- Ru(cyclo-C(CH2CH2)CHCHCHCHCH)(CH2CHCHCH2)* → Ru(CH2CHCHCH2)* + cyclo-C(CH2CH2)CHCHCHCHCH* on Ru(10-15): RPBE//rev-vdW-DF2 (remark: a bond is so stretched that an adsorbate may be little more than its pieces; the barrier may be too low, as DFT didn't follow the whole path) forward barrier Ea,fwd, referenced to the adsorbed reactant 0.40 eV